{"compound": "NaNdO2", "space_group": "I41/amd, no. 141", "method": "r2SCAN meta-GGA", "remark": "without LO-TO splitting", "highest zone-center phonon [cm-1]": 391}
{"compound": "CaLa3Ni2N2", "space_group": "Amm2, no. 38", "method": "r2SCAN meta-GGA", "volume [Å³/atom]": 20.1}